{"compound": "strontium iridium oxide (Sr5Ir3O12)", "space_group": "P-62m", "system": "molybdenum replacing iridium, 1 of 6 replaced", "method": "GGA-PBEsol", "remark": "doubtful: the cells may be in different spin or electronic states, so their differences needn't come from the stated change", "substitution energy [eV]": -4.0}
{"compound": "Nb2Sn3S6Se4", "space_group": "P1", "method": "HSE06+D3(BJ)", "computed width of the largest electronic gap close to EF [eV]": 0.408, "computed gap between the highest occupied and lowest unoccupied levels [eV]": 0.408}
{"compound": "intermetallic Ba5Ga", "space_group": "P4/mmm", "method": "GGA-PBEsol", "remark": "without LO-TO splitting", "highest phonon wavenumber at q = 0 (without LO–TO splitting) [cm-1]": 99}
{"compound": "intermetallic TiNb2Al9", "space_group": "Fmmm", "system": "neutral oxygen interstitial defect, 36-site supercell", "method": "OFR2", "DOS near EF (about ±0.4 eV) [states/eV per atom]": 0.309}
{"compound": "barium strontium vanadium oxide (Ba2SrV2O8)", "space_group": "R-3m", "system": "neutral vanadium vacancy, 26-site supercell, all Δμ = 0 relative to the elemental phases", "method": "HSE", "remark": "doubtful: it includes the strain energy of another functional's geometry", "formation energy [eV]": 14.4}
{"compound": "Ruddlesden-Popper Ba2ZrO4", "system": "lutetium replacing barium, 1 of 10 replaced", "method": "r²SCAN", "substitution energy [eV]": 1.3}
{"compound": "intermetallic Fe2Pt5Ni5", "space_group": "C2/m", "system": "neutral platinum vacancy (next to 2 Fe, 7 Ni and 3 Pt), 36-site supercell", "method": "GGA-PBEsol", "DOS near EF (about ±0.4 eV) [states/eV per atom]": 1.224, "spin polarization near the Fermi level [%]": -32.83, "net magnetic moment of the simulation cell (spin only) [μB]": 31.86, "maximum local spin moment [μB]": 3.022}
{"compound": "scandium silver indium oxide (ScAg2InO4)", "space_group": "P-3m1", "method": "MACE-MPA-0 (machine-learned potential)", "shear modulus (VRH average) [GPa]": 34.15, "polycrystalline Young's modulus (Hill) [GPa]": 92.63, "single-crystal elastic constant C11 [GPa]": 164.1, "single-crystal elastic constant C12 [GPa]": 59.61, "single-crystal elastic constant C13 [GPa]": 66.78, "single-crystal elastic constant C33 [GPa]": 282.2}
{"compound": "Cd4Zn4S7Se", "space_group": "P3m1", "system": "indium replacing zinc (site 3 of 4), 1 of 12 replaced", "method": "GGA-PBEsol", "remark": "doubtful: the moment doesn't fit the electron count, so bands are partly filled on this k-mesh", "net magnetic moment of the simulation cell (spin only) [μB]": 0.786, "maximum local spin moment [μB]": 0.168}
{"compound": "intermetallic Ta4NbW11", "space_group": "P-4m2", "method": "PET-MAD-S 1.6 (machine-learned potential)", "shear modulus (VRH average) [GPa]": 99.28, "polycrystalline Young's modulus (Hill) [GPa]": 256.3, "single-crystal elastic constant C11 [GPa]": 338.8, "single-crystal elastic constant C12 [GPa]": 131.8, "single-crystal elastic constant C13 [GPa]": 142.5, "single-crystal elastic constant C33 [GPa]": 325.9}
{"compound": "lanthanum vanadium oxide (LaVO3)", "space_group": "Pnma", "system": "(100) slab, 11.0 Å thick film", "method": "EV93", "remark": "not the ground state", "magnetic moment [Bohr magnetons per atom]": 0.4}
{"compound": "Zr5Sb3Se", "space_group": "P63/mcm", "system": "neutral antimony vacancy, 36-site supercell", "method": "HSE", "DOS near EF (about ±0.4 eV) [states/eV per atom]": 0.479}